Relaxed structures from a DFT study of Re on Si's site at the Frank partial of interstitial type in Si (Fd-3m)

They can include metastable forms and reference structures, such as a clean host or a free molecule. Learned potentials proposed many of the starting structures, and made any amorphous part.

The defect in the dipole's cell (ReSi623, net moment 1 μB), relaxed in r2SCAN:
624
Lattice="20.0514 -20.3168 -0.0005 20.2121 20.3168 -0.0013 0 0 15.3992" pbc="T T T"
Si 25.359 -12.394 0.014
Si 25.38 -10.05 0.044
Si 18.66 -9.753 0.019
Si 14.128 -9.15 0.012
Si 20.91 -9.005 0.033
Si 14.144 -6.761 0.044
Si 32.262 -3.789 0.01
Re 30.121 0.131 0
Si 23.342 5.915 0.049
Si 25.576 6.792 0.025
Si 18.801 9.019 0.031
Si 21.049 9.771 0.011
Si 14.333 12.396 0.023
Si 27.664 -9.523 0.08
Si 27.668 -7.137 0.082
Si 20.943 -6.652 0.063
Si 29.93 -6.56 0.075
Si 23.228 -5.966 0.073
Si 16.381 -5.892 0.063
Si 29.961 -4.165 0.086
Si 23.288 -3.588 0.098
Si 16.396 -3.514 0.107
Si 25.596 -2.902 0.108
Si 11.803 -2.81 0.119
Si 18.678 -2.736 0.108
Si 21.057 2.751 0.102
Si 27.98 2.891 0.084
Si 23.337 3.533 0.088
Si 16.46 3.6 0.123
Si 16.501 5.976 0.086
Si 9.778 6.554 0.12
Si 18.781 6.667 0.064
Si 12.044 7.132 0.104
Si 12.041 9.512 0.082
Si 14.323 10.052 0.051
Si 25.588 -0.484 0.168
Si 18.732 -0.364 0.169
Si 21.013 0.379 0.155
Si 14.171 2.89 0.155
Si 9.755 4.157 0.17
Si 27.824 0.361 0.346
Si 14.18 0.47 0.268
Si 11.914 -0.296 0.424
Si 8.281 -1.336 1.478
Si 31.47 1.474 1.547
Si 5.992 -1.135 1.608
Si 33.613 -1.118 1.679
Si 5.93 1.126 1.667
Si 33.721 1.153 1.711
Si 22.055 18.351 1.75
Si 19.716 -19.147 1.779
Si 6.381 -4.761 1.847
Si 8.5 -3.629 1.845
Si 35.745 -1.938 1.764
Si 3.817 1.953 1.758
Si 37.78 1.98 1.777
Si 22.12 16.009 1.843
Si 19.903 19.157 1.776
Si 24.11 -16.065 1.879
Si 17.552 -15.993 1.863
Si 19.748 -15.204 1.872
Si 26.441 -13.256 1.939
Si 13.108 -13.162 1.889
Si 19.755 -12.872 1.908
Si 15.286 -12.204 1.905
Si 21.99 -12.146 1.922
Si 15.29 -9.852 1.934
Si 10.815 -9.559 1.903
Si 17.518 -9.005 1.948
Si 10.86 -7.182 1.895
Si 33.322 -4.726 1.909
Si 35.615 -4.246 1.885
Si 31.247 3.752 1.889
Si 6.356 4.736 1.9
Si 33.349 4.84 1.872
Si 28.847 7.241 1.907
Si 22.2 9.033 1.938
Si 28.889 9.615 1.902
Si 24.428 9.892 1.919
Si 17.702 12.152 1.92
Si 24.431 12.25 1.888
Si 19.936 12.883 1.9
Si 26.614 13.23 1.871
Si 13.249 13.262 1.944
Si 19.928 15.215 1.864
Si 28.743 -10.446 2.011
Si 22.017 -9.81 1.955
Si 24.293 -9.185 1.971
Si 31.002 -7.502 1.999
Si 24.323 -6.822 1.998
Si 17.537 -6.645 1.982
Si 26.604 -6.21 2.012
Si 12.985 -6.025 1.973
Si 19.802 -5.874 1.992
Si 26.664 -3.805 2.041
Si 12.974 -3.59 2.033
Si 19.842 -3.511 2.024
Si 22.138 -2.784 2.027
Si 15.238 -2.735 2.04
Si 17.608 2.797 2.048
Si 24.51 2.754 2.009
Si 19.898 3.529 2.024
Si 26.767 3.623 2.001
Si 19.926 5.893 1.99
Si 26.736 6.063 1.954
Si 13.111 6.198 2.032
Si 22.188 6.67 1.97
Si 15.391 6.821 2.008
Si 8.694 7.491 2.029
Si 15.412 9.185 1.976
Si 17.686 9.816 1.954
Si 10.958 10.436 2.005
Si 28.955 -3.223 2.082
Si 22.187 -0.408 2.068
Si 17.586 0.421 2.1
Si 24.476 0.354 2.099
Si 10.79 3.15 2.13
Si 13.072 3.792 2.07
Si 29.092 -0.808 2.244
Si 15.315 -0.341 2.163
Si 10.867 0.713 2.427
Si 8.809 -0.067 3.342
Si 30.936 0.183 3.417
Si 5.011 -1.923 3.556
Si 7.13 1.595 3.587
Si 34.667 1.957 3.645
Si 20.721 -18.346 3.716
Si 32.524 -1.564 3.663
Si 2.852 -1.159 3.665
Si 36.78 -1.145 3.688
Si 2.812 1.154 3.686
Si 36.807 1.17 3.712
Si 18.876 18.356 3.7
Si 20.82 -16.004 3.794
Si 23.039 -15.268 3.808
Si 16.474 -15.217 3.798
Si 23.076 -12.954 3.845
Si 16.44 -12.895 3.828
Si 18.652 -12.093 3.838
Si 11.965 -10.215 3.83
Si 9.71 -6.531 3.81
Si 5.175 -4.212 3.763
Si 9.726 -4.142 3.793
Si 32.253 -3.866 3.834
Si 7.439 3.878 3.822
Si 29.995 4.205 3.814
Si 34.521 4.25 3.794
Si 30 6.588 3.823
Si 32.137 7.74 3.816
Si 25.586 9.188 3.848
Si 27.743 10.264 3.828
Si 21.05 12.113 3.827
Si 27.785 12.627 3.804
Si 23.261 12.924 3.809
Si 16.611 12.957 3.843
Si 23.219 15.245 3.773
Si 16.639 15.272 3.808
Si 18.851 16.012 3.786
Si 25.356 -12.399 3.865
Si 25.376 -10.056 3.895
Si 18.66 -9.752 3.871
Si 27.66 -9.531 3.933
Si 14.128 -9.153 3.862
Si 20.908 -9.006 3.884
Si 27.664 -7.15 3.938
Si 14.145 -6.763 3.895
Si 20.938 -6.654 3.914
Si 23.219 -5.969 3.925
Si 16.382 -5.893 3.911
Si 21.06 2.75 3.946
Si 27.95 2.831 3.915
Si 23.341 3.53 3.93
Si 23.342 5.913 3.896
Si 16.501 5.975 3.934
Si 18.78 6.667 3.912
Si 25.574 6.794 3.877
Si 18.802 9.018 3.88
Si 12.041 9.514 3.929
Si 21.049 9.771 3.86
Si 14.324 10.051 3.899
Si 14.334 12.395 3.866
Si 29.934 -6.596 3.952
Si 29.953 -4.213 3.985
Si 23.273 -3.592 3.952
Si 16.398 -3.514 3.955
Si 25.564 -2.889 3.963
Si 11.803 -2.811 3.969
Si 18.681 -2.736 3.954
Si 25.625 -0.465 4.036
Si 18.741 -0.365 4.009
Si 21.028 0.377 3.989
Si 14.171 2.888 4.003
Si 16.459 3.6 3.97
Si 9.754 4.157 4.02
Si 9.777 6.554 3.97
Si 12.043 7.133 3.952
Si 27.928 0.291 4.071
Si 14.179 0.469 4.115
Si 11.914 -0.297 4.273
Si 8.274 -1.336 5.33
Si 5.984 -1.135 5.463
Si 5.927 1.126 5.52
Si 33.665 1.159 5.538
Si 31.38 1.378 5.455
Si 19.715 -19.149 5.649
Si 35.821 -1.945 5.638
Si 33.717 -1.103 5.594
Si 3.812 1.951 5.614
Si 22.05 18.351 5.598
Si 19.896 19.157 5.625
Si 24.107 -16.068 5.731
Si 17.555 -15.995 5.72
Si 19.75 -15.206 5.727
Si 13.09 -13.192 5.74
Si 10.861 -7.185 5.745
Si 6.379 -4.759 5.699
Si 35.623 -4.249 5.733
Si 8.499 -3.629 5.695
Si 37.78 1.978 5.657
Si 31.201 3.681 5.727
Si 33.318 4.801 5.726
Si 24.429 12.253 5.739
Si 19.937 12.884 5.749
Si 26.611 13.233 5.724
Si 19.93 15.217 5.714
Si 22.122 16.01 5.694
Si 26.439 -13.259 5.79
Si 19.754 -12.874 5.761
Si 15.272 -12.222 5.756
Si 21.989 -12.147 5.773
Si 15.282 -9.865 5.785
Si 22.015 -9.812 5.806
Si 10.816 -9.563 5.753
Si 24.29 -9.187 5.822
Si 17.511 -9.013 5.799
Si 24.317 -6.824 5.847
Si 17.53 -6.651 5.833
Si 12.986 -6.026 5.823
Si 19.794 -5.879 5.842
Si 33.331 -4.737 5.754
Si 26.757 3.604 5.833
Si 6.354 4.733 5.75
Si 19.925 5.892 5.838
Si 26.735 6.048 5.799
Si 22.187 6.67 5.818
Si 28.849 7.227 5.755
Si 22.199 9.033 5.787
Si 15.414 9.182 5.824
Si 28.892 9.605 5.751
Si 17.688 9.816 5.803
Si 24.425 9.895 5.769
Si 17.704 12.152 5.769
Si 13.255 13.252 5.792
Si 28.743 -10.452 5.862
Si 31.009 -7.523 5.862
Si 26.598 -6.21 5.863
Si 26.641 -3.802 5.883
Si 12.975 -3.591 5.883
Si 19.831 -3.515 5.875
Si 28.919 -3.17 5.916
Si 22.122 -2.787 5.878
Si 15.239 -2.736 5.888
Si 22.168 -0.41 5.916
Si 24.448 0.348 5.932
Si 17.587 0.421 5.942
Si 24.496 2.747 5.858
Si 17.608 2.797 5.895
Si 19.897 3.528 5.869
Si 13.074 3.791 5.918
Si 13.113 6.196 5.879
Si 15.393 6.819 5.857
Si 8.693 7.486 5.88
Si 10.962 10.42 5.861
Si 15.317 -0.341 6.008
Si 10.792 3.15 5.979
Si 28.866 -0.719 6.14
Si 10.872 0.713 6.275
Si 8.815 -0.067 7.188
Si 30.83 0.058 7.284
Si 4.996 -1.921 7.411
Si 7.137 1.595 7.434
Si 32.515 -1.592 7.51
Si 2.833 -1.16 7.524
Si 2.809 1.153 7.545
Si 34.576 1.934 7.515
Si 20.719 -18.349 7.581
Si 20.819 -16.006 7.649
Si 5.172 -4.209 7.614
Si 9.727 -4.142 7.642
Si 36.81 -1.143 7.569
Si 36.744 1.17 7.57
Si 34.501 4.232 7.649
Si 23.217 15.247 7.626
Si 18.853 16.013 7.637
Si 18.898 18.357 7.567
Si 23.038 -15.269 7.659
Si 16.46 -15.231 7.65
Si 23.075 -12.955 7.695
Si 16.429 -12.908 7.679
Si 25.355 -12.4 7.716
Si 18.642 -12.101 7.689
Si 11.962 -10.224 7.68
Si 25.374 -10.058 7.745
Si 18.653 -9.76 7.721
Si 14.123 -9.159 7.712
Si 20.902 -9.012 7.734
Si 14.142 -6.767 7.745
Si 9.71 -6.532 7.659
Si 32.252 -3.887 7.676
Si 7.44 3.877 7.671
Si 29.97 4.172 7.664
Si 23.339 5.914 7.744
Si 29.997 6.565 7.673
Si 25.572 6.793 7.719
Si 32.129 7.728 7.667
Si 18.801 9.019 7.731
Si 25.585 9.186 7.693
Si 21.049 9.772 7.711
Si 14.327 10.045 7.747
Si 27.745 10.258 7.675
Si 21.047 12.114 7.679
Si 14.341 12.388 7.714
Si 27.786 12.623 7.652
Si 23.259 12.924 7.661
Si 16.616 12.955 7.693
Si 16.642 15.27 7.659
Si 27.659 -9.533 7.782
Si 27.658 -7.152 7.786
Si 20.93 -6.661 7.764
Si 29.924 -6.582 7.789
Si 23.209 -5.976 7.775
Si 16.378 -5.896 7.762
Si 29.94 -4.187 7.81
Si 23.255 -3.599 7.802
Si 16.394 -3.517 7.806
Si 25.54 -2.895 7.812
Si 11.805 -2.81 7.818
Si 18.675 -2.738 7.805
Si 21.004 0.377 7.833
Si 21.05 2.75 7.795
Si 27.904 2.824 7.774
Si 23.328 3.532 7.775
Si 16.462 3.6 7.821
Si 16.502 5.977 7.786
Si 9.778 6.551 7.819
Si 18.781 6.667 7.763
Si 12.046 7.123 7.802
Si 12.046 9.5 7.779
Si 25.53 -0.472 7.898
Si 18.726 -0.366 7.856
Si 14.173 2.889 7.853
Si 9.755 4.156 7.87
Si 27.79 0.292 7.972
Si 14.184 0.469 7.965
Si 11.918 -0.297 8.122
Si 8.28 -1.336 9.175
Si 5.99 -1.135 9.307
Si 31.246 1.288 9.347
Si 5.939 1.126 9.367
Si 33.557 1.133 9.421
Si 19.684 -19.149 9.502
Si 6.38 -4.759 9.546
Si 8.5 -3.629 9.543
Si 35.805 -1.942 9.496
Si 33.69 -1.123 9.456
Si 3.827 1.953 9.46
Si 37.736 1.969 9.514
Si 22.118 16.011 9.547
Si 22.035 18.353 9.466
Si 19.877 19.156 9.507
Si 24.111 -16.065 9.58
Si 17.545 -16.003 9.572
Si 19.742 -15.21 9.577
Si 26.441 -13.258 9.639
Si 13.076 -13.212 9.592
Si 19.749 -12.878 9.61
Si 15.261 -12.233 9.606
Si 21.985 -12.15 9.623
Si 15.276 -9.874 9.635
Si 10.814 -9.565 9.602
Si 17.506 -9.019 9.649
Si 10.86 -7.187 9.593
Si 33.339 -4.752 9.598
Si 35.624 -4.249 9.58
Si 31.174 3.622 9.574
Si 6.357 4.734 9.6
Si 33.294 4.774 9.578
Si 26.726 6.057 9.647
Si 28.851 7.216 9.605
Si 22.199 9.031 9.638
Si 28.893 9.597 9.6
Si 24.427 9.891 9.618
Si 17.702 12.154 9.624
Si 24.43 12.249 9.587
Si 19.934 12.886 9.603
Si 13.259 13.242 9.638
Si 26.611 13.232 9.57
Si 19.925 15.219 9.569
Si 28.744 -10.452 9.711
Si 22.011 -9.815 9.655
Si 24.287 -9.191 9.671
Si 31.013 -7.53 9.692
Si 24.311 -6.828 9.697
Si 17.526 -6.656 9.683
Si 26.592 -6.217 9.713
Si 12.984 -6.027 9.673
Si 19.79 -5.883 9.693
Si 26.625 -3.809 9.728
Si 12.974 -3.591 9.733
Si 19.825 -3.519 9.726
Si 22.112 -2.789 9.73
Si 15.239 -2.736 9.739
Si 17.608 2.796 9.748
Si 24.474 2.753 9.707
Si 19.899 3.527 9.723
Si 26.728 3.623 9.682
Si 19.925 5.892 9.69
Si 13.114 6.195 9.732
Si 22.188 6.668 9.669
Si 15.393 6.823 9.709
Si 8.694 7.486 9.729
Si 15.412 9.188 9.679
Si 17.687 9.817 9.655
Si 10.963 10.416 9.7
Si 28.906 -3.189 9.753
Si 22.123 -0.412 9.767
Si 17.588 0.42 9.798
Si 24.377 0.356 9.784
Si 10.793 3.15 9.829
Si 13.075 3.79 9.77
Si 28.789 -0.741 9.947
Si 15.317 -0.341 9.862
Si 10.874 0.713 10.124
Si 8.816 -0.069 11.037
Si 5.013 -1.924 11.255
Si 30.731 -0.071 11.267
Si 7.142 1.595 11.285
Si 20.732 -18.346 11.411
Si 32.509 -1.612 11.388
Si 2.855 -1.159 11.368
Si 2.821 1.153 11.383
Si 36.69 1.166 11.428
Si 34.505 1.913 11.388
Si 18.838 18.361 11.44
Si 20.824 -16.004 11.495
Si 23.041 -15.267 11.507
Si 16.448 -15.237 11.499
Si 23.077 -12.953 11.544
Si 16.424 -12.912 11.528
Si 18.639 -12.103 11.537
Si 11.961 -10.223 11.528
Si 9.71 -6.53 11.507
Si 5.174 -4.212 11.463
Si 9.727 -4.141 11.491
Si 32.267 -3.908 11.519
Si 36.728 -1.149 11.464
Si 7.442 3.878 11.521
Si 29.974 4.151 11.517
Si 34.487 4.218 11.499
Si 30.002 6.553 11.523
Si 32.126 7.729 11.516
Si 25.586 9.185 11.547
Si 27.743 10.262 11.519
Si 21.049 12.112 11.528
Si 27.785 12.625 11.498
Si 23.261 12.922 11.509
Si 16.609 12.96 11.547
Si 23.219 15.244 11.474
Si 16.632 15.275 11.515
Si 18.843 16.015 11.492
Si 25.357 -12.399 11.565
Si 25.376 -10.056 11.594
Si 18.652 -9.761 11.571
Si 27.66 -9.533 11.632
Si 14.123 -9.159 11.561
Si 20.902 -9.012 11.583
Si 27.665 -7.152 11.632
Si 14.142 -6.767 11.594
Si 20.931 -6.661 11.615
Si 29.936 -6.614 11.62
Si 23.211 -5.973 11.625
Si 16.378 -5.896 11.612
Si 29.964 -4.237 11.62
Si 27.889 2.834 11.602
Si 23.333 3.533 11.636
Si 23.34 5.914 11.598
Si 16.502 5.976 11.636
Si 18.781 6.667 11.613
Si 25.574 6.79 11.576
Si 18.802 9.018 11.581
Si 12.043 9.51 11.63
Si 21.05 9.77 11.561
Si 14.323 10.056 11.603
Si 14.331 12.403 11.579
Si 23.257 -3.599 11.652
Si 16.394 -3.516 11.658
Si 25.541 -2.886 11.657
Si 11.804 -2.81 11.668
Si 18.676 -2.738 11.658
Si 25.482 -0.466 11.722
Si 18.727 -0.366 11.718
Si 27.707 0.325 11.746
Si 21.005 0.378 11.702
Si 21.053 2.75 11.653
Si 14.173 2.889 11.704
Si 16.461 3.6 11.672
Si 9.757 4.157 11.72
Si 9.779 6.553 11.67
Si 12.046 7.13 11.652
Si 14.183 0.47 11.817
Si 11.917 -0.296 11.973
Si 8.283 -1.336 13.027
Si 5.994 -1.135 13.157
Si 5.937 1.126 13.215
Si 19.711 -19.149 13.328
Si 29.256 -0.624 13.308
Si 33.502 1.105 13.298
Si 3.824 1.953 13.306
Si 37.773 1.977 13.323
Si 22.055 18.349 13.3
Si 19.904 19.156 13.333
Si 24.112 -16.065 13.429
Si 17.554 -15.996 13.413
Si 19.75 -15.202 13.422
Si 13.079 -13.201 13.44
Si 10.814 -9.561 13.449
Si 10.859 -7.184 13.442
Si 6.381 -4.761 13.396
Si 35.607 -4.245 13.438
Si 8.501 -3.63 13.394
Si 35.673 -1.931 13.393
Si 33.507 -1.154 13.439
Si 31.174 3.629 13.44
Si 6.357 4.735 13.45
Si 33.288 4.786 13.422
Si 28.851 7.228 13.445
Si 28.891 9.606 13.442
Si 24.431 12.251 13.437
Si 19.935 12.883 13.45
Si 26.613 13.231 13.42
Si 19.926 15.215 13.416
Si 22.119 16.008 13.394
Si 26.441 -13.257 13.489
Si 19.757 -12.869 13.457
Si 15.264 -12.227 13.455
Si 21.994 -12.14 13.471
Si 15.279 -9.868 13.483
Si 22.024 -9.801 13.504
Si 24.304 -9.172 13.52
Si 17.509 -9.015 13.498
Si 24.34 -6.801 13.543
Si 17.53 -6.653 13.533
Si 12.984 -6.025 13.522
Si 19.794 -5.88 13.543
Si 33.316 -4.715 13.484
Si 29.022 -3.138 13.513
Si 26.762 3.609 13.545
Si 19.925 5.892 13.541
Si 26.737 6.052 13.504
Si 22.187 6.67 13.521
Si 22.2 9.032 13.488
Si 15.412 9.186 13.527
Si 17.686 9.817 13.504
Si 24.427 9.893 13.469
Si 17.702 12.153 13.472
Si 13.245 13.269 13.507
Si 28.744 -10.45 13.561
Si 31.004 -7.517 13.553
Si 26.629 -6.176 13.556
Si 26.704 -3.747 13.556
Si 12.974 -3.59 13.583
Si 19.832 -3.516 13.578
Si 22.124 -2.788 13.583
Si 15.238 -2.735 13.59
Si 22.149 -0.411 13.634
Si 24.417 0.36 13.649
Si 31.194 1.267 13.565
Si 17.607 2.797 13.599
Si 24.497 2.756 13.568
Si 19.897 3.528 13.575
Si 13.074 3.792 13.62
Si 13.112 6.198 13.582
Si 15.392 6.822 13.558
Si 8.695 7.488 13.579
Si 10.961 10.426 13.556
Si 15.315 -0.341 13.714
Si 17.585 0.421 13.653
Si 10.792 3.151 13.679
Si 10.872 0.714 13.975
Si 8.815 -0.067 14.889
Si 5.011 -1.923 15.105
Si 7.136 1.595 15.136
Si 2.853 -1.159 15.214
Si 2.818 1.154 15.23
Si 36.775 1.166 15.239
Si 34.615 1.931 15.167
Si 20.73 -18.343 15.255
Si 20.823 -16.001 15.342
Si 16.461 -15.226 15.34
Si 5.175 -4.212 15.312
Si 9.727 -4.142 15.342
Si 32.075 -1.422 15.315
Si 36.791 -1.149 15.259
Si 34.506 4.23 15.329
Si 27.787 12.624 15.349
Si 23.219 15.244 15.323
Si 18.846 16.009 15.337
Si 18.883 18.352 15.258
Si 23.042 -15.265 15.356
Si 23.079 -12.95 15.393
Si 16.435 -12.902 15.373
Si 18.648 -12.095 15.385
Si 11.966 -10.207 15.377
Si 9.71 -6.532 15.358
Si 7.44 3.878 15.371
Si 30.017 4.247 15.38
Si 30.004 6.616 15.373
Si 32.14 7.752 15.367
Si 25.587 9.186 15.395
Si 27.746 10.259 15.37
Si 21.049 12.112 15.377
Si 23.261 12.923 15.359
Si 16.61 12.957 15.394
Si 16.631 15.272 15.361
